[DFT (LDA)] SnZrS2Te2 (space group P3m1, No. 156), +0.75% [11-20] uniaxial strain: N(E) within ~0.2 eV of EF = 0.234 states/eV per atom, E(ε) − E(0) = 0.356 meV/atom, uniaxial normal stress (compression negative) = 0.492 GPa
[DFT (LDA)] RuNb5 (space group P4/mmm, No. 123), under uniaxial strain of +1.6% in the [100] direction, other dimensions fixed: N(E) within ~0.2 eV of EF = 0.813 states/eV per atom
[DFT-r2SCAN] NbTa2CN2 (space group Cm, No. 8): N(E) within ~0.2 eV of EF = 0.455 states/eV per atom, orientationally averaged unscreened plasma frequency = 3.961 eV, direction-averaged ρλ = 13.12 10⁻¹⁶ Ω m²
[DFT-r2SCAN] ordered Sn0.875Si0.125 (space group R3m, No. 160), (11-20) in-plane biaxial strain of +0.75%: N(E) within ~0.2 eV of EF = 0.046 states/eV per atom, E(ε) − E(0) = 1.148 meV/atom, average in-plane stress (tensile positive) = 0.715 GPa
[r2SCAN+SOC] AlNiAgHf (space group P63mc, No. 186), with the lattice vectors of HfPdNiAl: N(E) within ~0.2 eV of EF = 0.557 states/eV per atom
[SCAN] Cu2IrTi (space group P4/mmm, No. 123): N(E) within ~0.2 eV of EF = 0.789 states/eV per atom, avg. Fermi velocity vF = 2.956 10⁵ m/s
[DFT-PBEsol] Cr2LaSi2C (space group P4/mmm, No. 123), under uniaxial strain of +1% in the [001] direction, other dimensions fixed: N(E) within ~0.2 eV of EF = 0.730 states/eV per atom, E(ε) − E(0) = 1.258 meV/atom, uniaxial normal stress (compression negative) = 2.756 GPa
[r2SCAN+SOC] BiPtTe (space group Pmn21, No. 31), with the lattice vectors of PtSbTe: N(E) within ~0.2 eV of EF = 0.516 states/eV per atom